Computed values

Crystal & Space group & Theory & Computed band gap [eV] \\
\hline
XeNO$_{3}$F & P2$_{1}$/c & HSE06 & 4.41 \\